Simulation summary

RbMgUTe3 (space group P21/m) by r2SCAN+rVV10 → shortest Mg–Te bond length 2.74 Å, shortest U–Te bond length 3.13 Å, shortest Rb–Te bond length 3.65 Å
C16H28N2O5S (space group P1, triclinic) by r2SCAN+rVV10 → shortest H–N bond length 1.02 Å, shortest C–H bond length 1.09 Å, shortest C–N bond length 1.15 Å, shortest C–O bond length 1.41 Å, first-neighbor distance r(C–C) 1.45 Å, shortest O–S bond length 1.49 Å
Ba8IrAu2 (space group C2/m) by r2SCAN+rVV10 → shortest Ba–Ir bond length 2.98 Å, shortest Ba–Au bond length 3.17 Å
MoRh4Zn3 (space group P4/mmm) by r2SCAN → shortest Mo–Rh bond length 2.61 Å, shortest Rh–Zn bond length 2.61 Å
Ce1 Ni1 O8 V2 (space group P-3m1, trigonal) by r2SCAN+U → shortest V–O bond length 1.59 Å, shortest Ni–O bond length 2.11 Å, shortest Ce–O bond length 2.25 Å
Nb1 Te4 Zr4 (space group I4/m, tetragonal) by r2SCAN → shortest Zr–Te bond length 2.92 Å, shortest Nb–Te bond length 3.06 Å
Sr5As2P6 (space group C2/m) by r2SCAN+rVV10 → first-neighbor distance r(P–P) 2.18 Å, shortest As–P bond length 2.30 Å, shortest Sr–P bond length 3.02 Å
Y2CoGa (space group P4/mmm) by r2SCAN → shortest Y–Co bond length 2.97 Å, shortest Y–Ga bond length 3.09 Å